Simulation summary

With r2SCAN meta-GGA, we obtain for HfNi12Al3 [P4/mmm] an average Bader charge of Hf of 1.58 e, an average Bader charge of Ni of -0.64 e and an average Bader charge of Al of 2.02 e.

With r2SCAN meta-GGA, we obtain for LaS$_2$Sc [R3m] an average Bader charge of La of 1.29 e, an average Bader charge of Sc of 1.70 e and an average Bader charge of S of -1.50 e.

Calculations on Co2NiCu [P4mm] with r2SCAN meta-GGA yield an average Bader charge of Co of 0.07 e, an average Bader charge of Ni of -0.10 e and an average Bader charge of Cu of -0.04 e.

With r2SCAN meta-GGA, we obtain for C$_3$Ga$_3$Hf$_4$Ti$_2$ [C2/c] an average Bader charge of Hf of 1.69 e, an average Bader charge of Ti of 1.52 e, an average Bader charge of Ga of -1.06 e and an average Bader charge of C of -2.20 e.